DFT results

According to r2SCAN, substitutional O_N in the a-Al$_{2}$O$_{3}$-based stack between TiN(001) electrodes, O excess 5.2 nm⁻² (in the electrode's outer plane at interface 1, at a site bonded to 5 Ti, 8.6×10¹³ per cm²) (remark: one site in one model; only its sign was checked against measurements) has a shift of the electron barrier (positive if the effective work function rises) of -0.07 eV.
At the rev-vdW-DF2 level, a single Ru-for-Ti substitution 3.8 Å under the mixed Si–Ti termination of Ti$_{5}$Si$_{3}$(0001) (remark: this method missed its lab check on pure metals) shows a substitution energy (Ru taken from solid Ru, Ti returned to solid Ti) of -0.11 eV.
According to DD-RSH-CAM, interstitial silver in ordered In$_{0.125}$Al$_{0.875}$N (Cm) (an ordered alloy) (remark: a lower state may be missing; this method missed its lab check on levels) has an emission width at 300 K (electron capture at charge +2) of 0.52 eV.
At the PBEsol level, off-center Cl_Ta in tantalum disilicide (TaSi$_{2}$) (P6$_{2}$22) (remark: not checked against measurements) shows a formation energy relative to that of Cl's most stable site (extreme Ta-rich limit, where a native defect costs no energy) of 4.77 eV, a formation energy relative to that of Cl's most stable site (extreme Si-rich limit, where a native defect costs no energy) of 0.00 eV and a formation energy relative to that of Cl's most stable site (chemical potentials midway between their two extremes) of 1.66 eV.
At the r2SCAN+rVV10 level, GeH$_{4}$ adsorbed on Cl-terminated Ge(100)-(2×1) with one Cl per dimer atom (coverage 0.78 per nm², intact) (remark: not checked against measurements) shows an adsorption energy (negative if bound) of -0.14 eV.
According to PBE0-D3(BJ)/SMD//B3LYP-D4, the aqueous cleavage of the Ge-Ge bond of GeH3-GeH3 (a cluster model of germanium) by F⁻ (3 further explicit waters, etchant at 1 mol/L, direct path with no adduct) (remark: this method missed its lab check; no saddle was found, so a constrained structure stands in for it) has a Gibbs energy of the first transition state relative to the separated reactants (Ge-F forms and Ge-Ge breaks, 25 °C) of 141.0 kJ/mol and a Gibbs energy of the second transition state relative to the separated reactants (Ge-O forms, 25 °C) of 142.9 kJ/mol.
At the a collision-limit estimate on r2SCAN-D4//PBE0-D3(BJ) level, the gas-phase reaction BH2(iBu) → BH2 + iBu (remark: not checked against measurements) shows a log10 of an upper bound on the high-pressure rate constant in s⁻¹ (200 °C) of -25.7, a log10 of an upper bound on the high-pressure rate constant in s⁻¹ (300 °C) of -17.9 and a log10 of an upper bound on the high-pressure rate constant in s⁻¹ (400 °C) of -12.5.
At the r2SCAN level, Mn migration by the interstitial mechanism in wurtzite GaN (P63mc) (path: the lowest for long-range travel within one plane, charge +2) (remark: not checked against measurements) shows a migration barrier of 1.45 eV.
According to a collision-limit estimate on CCSD(T)//PBE0-D3(BJ), the gas-phase reaction Hf(NHMe)(OMe)3 → Hf(OMe)3 + NHMe (remark: not checked against measurements) has a log10 of an upper bound on the high-pressure rate constant in s⁻¹ (200 °C) of -23.5, a log10 of an upper bound on the high-pressure rate constant in s⁻¹ (300 °C) of -15.8 and a log10 of an upper bound on the high-pressure rate constant in s⁻¹ (400 °C) of -10.4.
At the r2SCAN+rVV10 level, lone palladium adatom on suspended monolayer 1H-WSe$_{2}$ with one W vacancy and its entire first Se coordination shell of six atoms also vacant (where it lands, in a periodic sheet of 74 atoms) (remark: the spin state depends on the k-mesh) shows a highest filled level relative to the vacuum (on the atom's side) of -5.23 eV and a lowest empty level relative to the vacuum (on the atom's side) of -4.98 eV.
At the PBEsol level, diffusion of palladium atoms along the Σ9 coincidence-site-lattice symmetric tilt boundary (221)[1$\bar{1}$0] in fcc gold (remark: the same calculation in r2SCAN missed its lab check) shows an energy of the substitutional Pd above the most stable state of Pd there of 0.00 eV, an energy of the pair of substitutional Pd and a vacancy on Au sites above the most stable state of Pd there of 0.56 eV and an energy of the Pd interstitial or interstitialcy above the most stable state of Pd there of 0.89 eV.
At the r2SCAN level, Sb substituting for W at the (112) coherent twin boundary in tungsten (W) (Im$\bar{3}$m) (remark: not checked against measurements) shows a segregation energy (on the site nearest the fault plane, negative if bound) of -0.323 eV and a segregation energy (on the lowest site near the fault, negative if bound) of -0.485 eV.
According to transition-state theory on optB88-vdW//r2SCAN+rVV10 (no better than guessing on published processes), the initial uptake of MoCl5 after the inhibitor 1,2,4-triazole (100 Pa; a full layer wherever it stays) on adsorbate-free Mo(110) against non-crystalline Si$_{3}$N$_{4}$ with 4.3 NH$_{2}$ and 4.3 NH per square nanometre (precursor at 10 Pa) (remark: r2SCAN+rVV10 missed its lab check on sticking probabilities; first steps on ideal surfaces, not a film's selectivity; one patch of a glass that a learned potential made; the limits are for a further step that takes 1 s or no time; the slab has a lower form; this approach missed its lab check on selectivity; uptake on Mo(110) may be too high; uptake on Si3N4 may be too high) has a lower limit of log10 of the uptake rate on Mo(110) over that on Si3N4 (400 °C) of 12.6, a lower limit of log10 of the uptake rate on Mo(110) over that on Si3N4 (550 °C) of 11.4, a upper limit of log10 of the uptake rate on Mo(110) over that on Si3N4 (400 °C) of 16.7 and a upper limit of log10 of the uptake rate on Mo(110) over that on Si3N4 (550 °C) of 14.7.
According to rev-vdW-DF2, an ordered monolayer of the amine C18H39N (R-NH2 → RNH2*, R = octadecyl) on bare anatase TiO2(101) (2.58 molecules per nm², 1 per cell) has a number of gauche bonds in the tails of 0 per cell, a mean number of bonds to the surface of 1 per molecule and a bond length from the molecule's N to the surface's Ti of 2.29 Å.
According to LAK on r2SCAN geometries, GaAs (space group F-43m) doped with 8.1×10²⁰ cm⁻³ O occupying 3.7% of the As sublattice (periodic array of neutral dopants, at the undoped r2SCAN lattice, no spin-orbit coupling) (remark: not checked against measurements) has an energy of the conduction valley at L relative to the band edge (undoped host) of 0.272 eV.
At the r2SCAN-D4//ωB97X-D3(BJ) level, the gas-phase DEA reaction SnH(CF$_{3}$) + e⁻ → Sn(CF$_{3}$)⁻ + H (remark: not checked against measurements) shows a thermochemical threshold energy at 0 K of 0.72 eV.
At the r2SCAN+rVV10 level, the reaction H* + H* → H2(g) (recombinative desorption) at two bonded surface atoms (Ga-H and N-H) on otherwise unpassivated Al$_{0.5}$Ga$_{0.5}$N(10$\bar{1}$0) surface (1.27 nm² cell) (remark: one random arrangement of the alloy) shows a H-H distance at the transition state (a bond that the reaction forms) of 0.94 Å, a Ga-H distance at the transition state (a bond that the reaction breaks) of 1.87 Å, a N-H distance at the transition state (a bond that the reaction breaks) of 1.57 Å and a lower bound on the transition state's imaginary frequency of 1185 cm-1.
According to PBE0-D3(BJ)//ωB97X-D3(BJ), gaseous RuCl(CO) (name: carbonylchlororuthenium) (remark: not checked against measurements; a ground state's spin is unsure) has a vertical ionization energy of 9.31 eV, an adiabatic ionization energy of 8.55 eV, a vertical electron affinity of 2.25 eV and an adiabatic electron affinity of 2.45 eV.
At the rev-vdW-DF2 level, cyclo[CH(O)CHCH$_{2}$CHCHCH]_ads → cyclo[CH(O)CHCHCHCHCH]_ads + H_ads at the iridium (111) surface shows a C-H distance in the transition state (breaking bond) of 1.60 Å, a magnitude of the transition state's imaginary frequency (rigid slab) of 822 cm-1, a net Bader charge on the adsorbate in the transition state of -0.48 e and a zero-point correction to the forward barrier of -0.17 eV.
According to r2SCAN+rVV10//rev-vdW-DF2, the dissociation of adsorbed H$_{2}$O into adsorbed OH and H on Ru(0001) with 1.3 preadsorbed ethylbenzene molecules per nm² (1.59 nm² cell, PhEt: ethylbenzene) (remark: not checked against measurements) has a reaction energy (each species adsorbed separately) of -0.57 eV.
At the transition-state theory on rev-vdW-DF2//r2SCAN+rVV10 level, the reaction [C2H3O2]* + HfCl4 → Cl* + [C2H3O2]HfCl3* at a full inhibitor layer of acetic acid (bound by AcOH → C2H3O2* + ½ H2; 6.7 per nm²), less one molecule per cell, on bare Cu(111) surface (1.48 nm² cell, gas at 10 Pa) (remark: not checked against measurements; a higher saddle may lie on the way; from a constrained structure, not a true saddle; with estimated vibrations) shows a Arrhenius activation energy of the reaction from the adsorbed state (250 °C) of 0.55 eV, a log10 of the rate constant of the reaction from the adsorbed state in s⁻¹ (250 °C) of 7.9, a log10 of the reverse rate constant in s⁻¹ (250 °C) of 10.8 and a log10 of the forward rate per site in s⁻¹, ignoring the reverse reaction (250 °C) of 4.1.
At the RPBE//rev-vdW-DF2 level, the dissociation of adsorbed Ta(NH$_{3}$)I$_{2}$ to adsorbed TaI$_{2}$ and NH$_{3}$ on N-terminated ε-TaN(10$\bar{1}$1) shows an activation barrier from the adsorbed reactant of 0.95 eV.
According to r2SCAN+rVV10, the reaction Si2H6(g) → Si2H5* + H* (dissociative adsorption; Si2H5 goes to the Ge atom and H to the Si atom) at the two atoms of one dimer (bare Ge and bare Si) on clean Ge(001)-(2×1) surface (2.56 nm² cell) has a zero-point correction to the activation barrier (from the adsorbed state) of -0.02 eV, a zero-point correction to the transition-state energy (relative to the separated reactants) of 0.00 eV, a zero-point correction to the adsorption energy before reaction of 0.02 eV and a zero-point correction to the reaction energy (from the separated reactants to the product) of 0.04 eV.
At the r2SCAN+rVV10 level, polar orthorhombic (Pca21) Hf0.5Zr0.5O2 with Y on 3.12% of the cation sites and H on 1.56% of the anion sites (stress-free, one quasi-random Zr16Hf15YO63H cell) (remark: not checked against measurements) shows a computed band gap (counting any defect levels) of 4.55 eV.
At the detailed balance with unit sticking on optB88-vdW//rev-vdW-DF2 level, single-atom F adsorbate on the Si termination of tetragonal WSi$_{2}$(112) (remark: the same calculation in rev-vdW-DF2 missed its lab check on binding energies) shows a log10 of the desorption rate constant in s⁻¹ (200 °C) of -44.9, a log10 of the desorption rate constant in s⁻¹ (300 °C) of -34.5 and a log10 of the desorption rate constant in s⁻¹ (400 °C) of -27.2.
At the rev-vdW-DF2//r2SCAN+rVV10 level, the reaction PH2C(CH3)3(g) → PHC(CH3)3* + H* (dissociative adsorption) at neighbouring atoms of two dimers in one row (bare Si and bare Si) on clean Si(001)-(2×1) surface (2.36 nm² cell) (remark: r2SCAN+rVV10 missed its lab check on barriers; the path was followed in a higher electronic state) shows an activation barrier (from the adsorbed state) of 0.51 eV, a transition-state energy (relative to the separated reactants) of -1.12 eV and a reverse barrier of 0.80 eV.
According to LAK on r2SCAN geometries, an O atom (bonded to 2 In and 2 Zn; 2.80 Å from the defect) at interstitial H (charge -1; as H on metal; nearest metals Zn at 1.7 Å, Zn at 1.7 Å, In at 2.6 Å, Zn at 2.8 Å and Zn at 3.0 Å) in a-InZnO (In:Zn = 1:3) (remark: such values missed their lab check; a learned potential made the glass; usually not the lowest form at this charge; includes a lasting rearrangement of the glass; the sign means little, as η is near 1) has a quadrupole coupling C_Q of ¹⁷O of -1.64 MHz.
According to transition-state theory on rev-vdW-DF2//r2SCAN+rVV10, the reaction Mo(CO)6 → Mo(CO)5* + CO at a full inhibitor layer of 2,2,6,6-tetramethyl-3,5-heptanedione (enol) (bound by Hthd + OH* → C11H19O2* + H2O; 1.8 per nm²), less one molecule per cell, on amorphous Al2O3 with 7.2 OH per nm² (1.11 nm² cell, gas at 10 Pa) (remark: not checked against measurements; one patch of a glass that a learned potential made; the slab has a lower form; with estimated vibrations) has a Arrhenius activation energy of the reaction from the adsorbed state (250 °C) of 1.13 eV, a log10 of the rate constant of the reaction from the adsorbed state in s⁻¹ (250 °C) of 0.9, a log10 of the reverse rate constant in s⁻¹ (250 °C) of 6.6 and a log10 of the reaction probability per collision (250 °C) of -11.3.
According to PBE0-D3(BJ)//ωB97X-D3(BJ), the gas-phase electron-impact dissociative ionization BS + e⁻ → S⁺ + B + 2e⁻ (remark: not checked against measurements) has a thermochemical threshold energy at 0 K of 16.31 eV.
At the rev-vdW-DF2 level, Hf(HN(CH3)2)(NH2)Cp adsorbed on Hf/N-terminated HfN(100) (remark: the program warned about an electronic state) shows a C-N bond length within the adsorbate of 1.48 Å, a longest Hf-C bond length within the adsorbate of 2.59 Å and a longest C-C bond length within the adsorbate of 1.46 Å.
At the rev-vdW-DF2 level, N(CH$_{3}$)$_{2}$ adlayer on Al-terminated RuAl(100) (1.07 nm² cell) (remark: not checked against measurements) shows a mean formation energy per adsorbate (0.9 per nm², against CH4(g), NH3(g) and H2(g)) of 0.83 eV, a mean formation energy per adsorbate (1.9 per nm², against CH4(g), NH3(g) and H2(g)) of 0.81 eV, a mean formation energy per adsorbate (2.8 per nm², against CH4(g), NH3(g) and H2(g)) of 0.79 eV, a mean formation energy per adsorbate (3.7 per nm², against CH4(g), NH3(g) and H2(g)) of 0.88 eV, a mean formation energy per adsorbate (4.7 per nm², against CH4(g), NH3(g) and H2(g)) of 0.93 eV and a mean formation energy per adsorbate (5.6 per nm², against CH4(g), NH3(g) and H2(g)) of 1.26 eV.
According to r2SCAN on HSE06 geometries, the titanium–vacancy complex (Ti$_{\mathrm{Si}}$–V$_{\mathrm{N}}$) in β-silicon nitride (charge 0, spin 1/2, on the N site with 3 Si at a mean 1.73 Å, about Cs symmetry, nucleus: Ti with 4 N at 1.91 to 2.75 Å, part of the defect and with the most spin) (remark: not checked against measurements) has a quadrupole coupling eQVzz/h of ⁴⁷Ti of 20.5 MHz.